| Formula | Space group | System | Method | Remark | Result |
|---|---|---|---|---|---|
| silicon | - | gallium-vacancy complex (GaSi–VSi), charge 0, spin 1/2, about Cs symmetry, nucleus: Si with 4 Si at 2.36 Å, 3.83 Å from the atom with the most spin | DD-PBE0 on HSE06 geometries | - | N↑ − N↓ in the atom's Voronoi cell 0.033 electrons |
| 4H-silicon carbide | - | chlorine-hydrogen pair (Cl_C–Hᵢ), 4H polytype, charge -1, spin 1/2, on the hexagonal site of C, about C1 symmetry, nucleus: Si with 4 C at 1.88 to 1.89 Å, 2.65 Å from the atom with the most spin | PBEsol on HSE06 geometries | - | N↑ − N↓ in the atom's Voronoi cell 0.049 electrons |
| β-Si3N4 | P63/m | Mn on Si's site, charge 0, spin 3/2, about Cs symmetry, nucleus: Mn with 4 N at 1.80 to 1.85 Å, part of the defect and with the most spin | DFT-HSE06 | - | N↑ − N↓ in the atom's Voronoi cell 2.813 electrons; local s-channel spin population (PAW-sphere projection) 0.016 electrons; p-projected spin magnetization within the atom's PAW sphere 0.033 electrons; d-projected spin magnetization within the atom's PAW sphere 2.729 electrons |
| monoclinic hafnium dioxide | - | fluorine-fluorine pair (F_O–Fᵢ), charge +1, spin 1/2, on the O site with 3 Hf at a mean 2.08 Å, about C1 symmetry, nucleus: Hf with 6 O at 2.04 to 2.22 Å and 2 F at 2.22 to 2.43 Å, 2.21 Å from the atom with the most spin | r2SCAN on HSE06 geometries | a lower, rearranged state exists | N↑ − N↓ in the atom's Voronoi cell -0.003 electrons |